the gas-phase dissociative ionization e⁻ + VCl3(NEt2) → VCl2(NEt2)⁺ + Cl + 2 e⁻ | B2GP-PLYP-D3(BJ)//ωB97X-D3(BJ) (remark: not checked against measurements; spin-contaminated; an electronic state is unsure) | thermochemical threshold energy at 0 K 11.24 eV
amorphous In-Zn mixed oxide with a molar In-to-Zn ratio of 2:1, O atom (bonded to 4 In at 2.11 to 2.26 Å), defect-free quenched configuration #5 | r2SCAN with semicore states (remark: such values missed their lab check; a learned potential made the glass) | quadrupole coupling C_Q of ¹⁷O 1.45 MHz
clean Ta-terminated θ-TaN(0001), ordered monolayer of the thiol C10H5F17S (R-SH → RS* + ½ H2, R = 1H,1H,2H,2H-perfluorodecyl) | optB88-vdW on rev-vdW-DF2 geometries (remark: this kind of calculation missed its lab check) | packing density with the lowest energy per molecule (out of 2.69, 3.36 and 3.84) 3.84 molecules/nm²
amorphous oxide with a metal composition of In:Ga:Zn = 2:3:1, O atom (neighbours Ga at 1.85 Å (which has 4 O), Zn at 1.98 Å (5 O), In at 2.07 Å (4 O)), quenched structure 2, no defects, broadening of 1 eV, energy axis shifted so the ZnO peak matches experiment | r2SCAN with a full core hole (remark: such values missed their lab check; a learned potential made the glass) | onset of the O K-edge absorption (where the cross-section reaches 0.25 Mb) 532.20 eV | centroid of the O K-edge absorption (over 528 to 548 eV) 538.38 eV | peak energy of the O K-edge absorption (1st of 3 peaks) 533.9 eV | peak energy of the O K-edge absorption (2nd of 3 peaks) 537.6 eV | peak energy of the O K-edge absorption (3rd of 3 peaks) 542.0 eV
unmodified copper (110), ordered monolayer of the thiol C18H38S (R-SH → RS* + ½ H2, R = octadecyl), packing density 5.58 molecules/nm², 1 per supercell | rev-vdW-DF2 (remark: this kind of calculation missed its lab check; without the metal adatoms that real thiolates bind; such changes were mostly too negative; a thicker slab binds a little more weakly) | change in work function on coating -0.98 eV
amorphous oxide with a metal composition of In:Ga:Zn = 2:1:3, Ga atom (bonded to 6 O; to 5 O without the defect; 2.56 Å from the defect) at interstitial H (charge +1; as a hydroxyl; nearest metals Zn at 2.3 Å, Ga at 2.5 Å, Ga at 2.6 Å, In at 2.6 Å and In at 2.9 Å) | DFT-r2SCAN (remark: not checked against measurements; a learned potential made the glass; without the cell's charged background, about 0.2 eV higher per unit of positive charge; with the core hole its sign may differ) | initial-state Ga 1s binding-energy shift (relative to its element's mean in the defect-free film) 0.07 eV | initial-state Ga 1s binding-energy shift (relative to the same atom without the defect) 0.27 eV
a free-standing (101) film of 2 cation layers cut from rutile (P42/mnm) SnO2, bare | r2SCAN+rVV10 (remark: the same calculation in HSE06 missed its lab check; the k-mesh can miss a band edge) | ionisation energy (from the bulk band edge, mean of both faces) 7.93 eV
wurtzite gallium nitride, pair made of a Cd-on-Ga substitution and an As-on-N substitution (CdGa–AsN), charge 0, spin 1/2, about Cs symmetry, nucleus: Ga with 3 N at 1.92 to 1.94 Å and 1 As at 2.28 Å, 2.28 Å from the atom with the most spin | DD-PBE0 on HSE06 geometries (remark: the isotropic part lacks core polarization) | isotropic ⁶⁹Ga hyperfine coupling a -43.4 MHz | axial ⁶⁹Ga hyperfine coupling b (A∥ = a + 2b) 2.35 MHz
sodium in place of an tungsten atom in amorphous W$_{39}$Si$_{23}$N$_{38}$, averaged over sites | DFT-r2SCAN (remark: not checked against measurements; a learned potential made the glass) | substitution energy (against bulk Na and bulk W) 0.64 eV
monoclinic HfO2 (P21/c), Al on Hf's site next to Lu on Hf's site, charge -1, spin 1/2, about C1 symmetry, nucleus: Hf with 7 O at 2.02 to 2.30 Å, 2.14 Å from the atom with the most spin | r2SCAN on HSE06 geometries (remark: this charge is never the stable one) | net spin on the atom (in its Voronoi cell) -0.015 electrons
MgO (Fm-3m), Hf on Mg's site, charge +1, spin 1/2, about D4h symmetry, nucleus: O with 5 Mg at 2.07 to 2.14 Å and 1 Hf at 2.17 Å, 2.17 Å from the atom with the most spin, mean of 4 alike | DD-PBE0 on HSE06 geometries | isotropic ¹⁷O hyperfine coupling a -0.80 MHz | axial ¹⁷O hyperfine coupling b (A∥ = a + 2b) -7.27 MHz | quadrupole coupling eQVzz/h of ¹⁷O 0.94 MHz | net spin on the atom (in its Voronoi cell) 0.064 electrons
gas-phase dissociative ionization e⁻ + Mg(EtCp)(NH2) → Mg(EtCp) + NH2⁺ + 2 e⁻ | B2GP-PLYP-D3(BJ)//ωB97X-D3(BJ) (remark: not checked against measurements) | thermochemical threshold energy at 0 K 14.63 eV
palladium silicide (No. 189), vacancy-mediated migration of Cu, replacing palladium, with a palladium-site vacancy as its partner | PBEsol on r2SCAN geometries (remark: the same calculation in r2SCAN missed its lab check) | activation energy of diffusion at a fixed vacancy concentration 0.95 eV
InSb (F-43m) with S on 6.25% of the Sb sites (9.0×10²⁰ cm⁻³), periodic array of neutral dopants, at the undoped r2SCAN+rVV10 lattice, no spin-orbit coupling | TASK on r2SCAN geometries (remark: the same calculation in HSE06 missed its lab check) | rise of the absorption edge (undoped host with as many electrons in rigid bands) 1.219 eV | optical effective mass (undoped host with as many electrons in rigid bands) 0.215 m_e | unscreened plasma energy (undoped host with as many electrons in rigid bands) 2.40 eV
amorphous Si$_3$N$_4$ slab bearing 4.3 NH$_2$ and 4.3 NH per square nanometer of surface, band of the bend of NH bonded to Hf and two Si (the lower in wavenumber of 2 such; one mode per cell) at the reacting site after the step N-H* + Hf(NMe2)4 → N-Hf(NMe2)3* + HNMe2, cell area 1.2 nm² | rev-vdW-DF2 (remark: such values missed their lab check in r2SCAN+rVV10; one small patch, and a learned potential made the glass; the product may have lower forms) | harmonic wavenumber 946 cm-1
the gas-phase dissociative ionization e⁻ + AlCl(SMe) → AlCl + SMe⁺ (rearranged) + 2 e⁻ | CCSD(T)//ωB97X-D3(BJ) (remark: not checked against measurements) | thermochemical threshold energy at 0 K 9.63 eV
bare (111)-oriented Cu$_2$O surface, ordered monolayer of the amine C10H6F17N (R-NH2 → RNH2*, R = 1H,1H,2H,2H-perfluorodecyl), packing density 2.15 molecules/nm², 2 per supercell | rev-vdW-DF2 (remark: this kind of calculation missed its lab check; such changes were mostly too negative; a non-stoichiometric surface may be more stable; includes a rearrangement of the surface) | change in work function on coating (the step in the vacuum level, with no band bending) -1.37 eV
the reaction MoO2I2* → MoO2I* + I* on Mo(111) | r2SCAN+rVV10//rev-vdW-DF2 (remark: this method puts whole depositions too far uphill; a bond is so stretched that an adsorbate may be little more than its pieces; a pose with a barely broken bond is lower) | reaction energy (each species adsorbed separately) -0.19 eV
reaction SiH$_2$I$_2$* → SiHI$_2$* + H* on Si-terminated NbSi$_2$(10$\bar{1}$2) precovered with 3.9 N(CH$_3$)$_2$ per nm², surface cell area 1.53 nm² | optB88-vdW//rev-vdW-DF2 (remark: the same calculation in rev-vdW-DF2 missed its lab check on clean surfaces' barriers; the surface itself rearranges; a bond is so stretched that an adsorbate may be little more than its pieces; the layer rearranges into a higher form than its reference, and a lower one may exist; an adsorbed state may be short-lived; only an estimate, as no saddle converged) | reverse activation barrier from the separately adsorbed products 1.18 eV
polar o-ZrO$_2$ co-doped on the cation sublattice with Al (3.12%) and V (3.12%), zero stress, one Zr$_{30}$AlVO$_{64}$ special quasirandom structure (SQS) | r2SCAN+rVV10 | effective coordination number of Al 5.1 | mean bond length of Al 1.938 Å | effective coordination number of Zr 6.5 | mean bond length of Zr 2.136 Å | effective coordination number of V 4.8 | mean bond length of V 1.841 Å
wurtzite aluminum nitride, pair made of a Si-on-Al substitution and a Ca-on-Al substitution (SiAl–CaAl), charge 0, C1 symmetry, atom: the defect's Si, with 4 N as neighbours | DFT-r2SCAN | single-atom (Einstein) wavenumber (stiffest axis, with all other atoms held) 604 cm-1 | single-atom (Einstein) wavenumber (middle axis, with all other atoms held) 546 cm-1 | single-atom (Einstein) wavenumber (softest axis, with all other atoms held) 523 cm-1
silicon carbide (No. 186), (0001) face, 6H polytype, 30.2 Å slab, relaxed in the 1×1 cell, cut between atomic planes 1.89 Å apart, with Si outermost on one side and C on the other, on the side cut with Si outermost, for the outermost Si atom | DFT-r2SCAN (remark: may depend on the slab's thickness) | outward displacement from the bulk site -0.01 Å | lateral displacement from the bulk site 0.00 Å | Bader charge 2.06 e | shortest Si-C distance 1.88 Å | atomic magnetic moment 0.27 μB
adsorbate-free AlSb(110), reaction GaCl(g) → GaCl* (adsorption of a growth species), 1.61 nm² surface cell | rev-vdW-DF2//r2SCAN+rVV10 (remark: not checked against measurements) | adsorption energy (negative if bound) -1.46 eV
P vacancy near the Al$_2$O$_3$/In-terminated InP(001) interface, IF 1, upper cation-terminated (001) InP face against Al$_2$O$_3$, depth 2.0 Å in InP, NN: 4 In | DFT-HSE06 (remark: one site in one model; one charge is only metastable; includes a wider rearrangement of the stack; this method missed its lab check) | transition level above valence band of InP (+3/+1) -0.01 eV | transition level below conduction band of InP (+3/+1) 1.33 eV | transition level above valence band of amorphous Al2O3 (+3/+1) 1.72 eV | transition level below conduction band of amorphous Al2O3 (+3/+1) 3.72 eV | transition level above valence band of InP (+2/+1) -0.60 eV | transition level below conduction band of InP (+2/+1) 1.92 eV
cleavage by aqueous HF of the Ti–N bond in a TiF$_3$-NH$_2$ cluster modeling the oxidized surface of titanium nitride, 3 additional explicit waters, etchant concentration 1 mol/L, via initial coordination of the entering group to the metal | ωB97M-V/SMD//B3LYP-D4 (remark: this method missed its lab check; includes the metal's uptake of water; the metal may hold too few waters) | Gibbs energy of the reactant complex relative to the separated reactants (25 °C) -96.4 kJ/mol | Gibbs energy of the first transition state relative to the separated reactants (Ti-F forms and H transfer, 25 °C) -66.3 kJ/mol | Gibbs energy of the intermediate relative to the separated reactants (with the bond whole and a new group other than water on the metal, 25 °C) -133.9 kJ/mol | Gibbs energy of the second transition state relative to the separated reactants (Ti-N breaks, 25 °C) -70.3 kJ/mol | Gibbs energy of the product complex relative to the separated reactants (25 °C) -141.7 kJ/mol
NH$_3$-mediated Si–Ge bond hydrolysis in SiH(GeH$_3$)$_2$–GeH$_3$ (SiGe cluster model) in water, reactants plus 3 explicit H2O, etchant conc. 1 M, direct non-adduct route | LC-ωPBE-D3(BJ)/SMD//B3LYP-D4 (remark: this method missed its lab check; the change with temperature is unreliable; ωB97M-V's barriers for Ge and SiGe are far above those from measured etch rates) | log10 of the Eyring rate per bond in s⁻¹ (80 °C, 1 mol/L of etchant) -0.8
amorphous In-Ga-Zn oxide (In:Ga:Zn = 3:1:1), In atom (bonded to 5 O; 2.98 Å from the defect) at interstitial H (charge -1; as a hydroxyl; nearest metals In at 2.4 Å, In at 2.7 Å, In at 2.7 Å, In at 3.0 Å and Ga at 3.2 Å) | LAK on r2SCAN geometries (remark: such values missed their lab check, which had only other elements; a learned potential made the glass; the structure isn't a minimum in HSE06; it may ionize in a larger cell; metals trap two of the electrons, and in HSE06 such forms are almost never as stable as charge +1) | quadrupole coupling C_Q of ¹¹⁵In 210 MHz
cleavage by aqueous HF of the Zr–N bond in a ZrF$_3$-NH$_2$ cluster modeling the oxidized surface of zirconium nitride, 3 additional explicit waters, etchant concentration 1 mol/L, via initial coordination of the entering group to the metal | ωB97M-V/C-PCM//B3LYP-D4 (remark: this method missed its lab check; includes the metal's uptake of water; the metal may hold too few waters) | Gibbs energy of the reactant complex relative to the separated reactants (25 °C) -166.2 kJ/mol | Gibbs energy of the first transition state relative to the separated reactants (Zr-F forms and H transfer, 25 °C) -120.2 kJ/mol | Gibbs energy of the intermediate relative to the separated reactants (with the bond whole and a new group other than water on the metal, 25 °C) -206.1 kJ/mol | Gibbs energy of the second transition state relative to the separated reactants (Zr-N breaks, 25 °C) -168.8 kJ/mol | Gibbs energy of the product complex relative to the separated reactants (25 °C) -219.1 kJ/mol
gaseous CoF4, name: cobalt tetrafluoride | binary-encounter-Bethe (BEB) theory on G0W0 levels//ωB97X-D3(BJ) (remark: not checked against measurements) | total electron-impact ionization cross section at 200 eV 7.44 Å² | total electron-impact ionization cross section at 500 eV 5.16 Å² | total electron-impact ionization cross section at 1000 eV 3.37 Å²
zinc-blende GaAs (F-43m), B on Ga's site next to a vacancy of As, net spin 0 μB at charge +1 and 1 μB at charge 0, in a metastable form at charge 0 | DFT-r2SCAN (remark: such values missed their lab check) | emission width at 0 K (hole capture at charge 0) 0.16 eV
C-type lanthana, Ar interstitial (Ar$_{\mathrm{i}}$), Δμ$_i$ = 0 for all elements, relative to the elemental phases | r2SCAN with HSE06 band edges (remark: a lower state may be missing; not checked against measurements) | formation energy with Fermi level in mid gap 2.82 eV | most stable charge with Fermi level in mid gap 0.00 e
Zn_3 on clean TiC(100), adsorption only, no surface reaction | r2SCAN+rVV10 (remark: this method missed its lab check) | energy of the heaped or upright form less the flat-lying form 0.33 eV